| compound | space group | theory | remark | energy of mixing from Nb8Pd and V8Pd in the I4/mmm structure [meV/atom] |
|---|---|---|---|---|
| orthorhombic Nb3V5Pd | Imm2 | WC | doubtful: it includes the strain energy of another functional's geometry | 56.34 |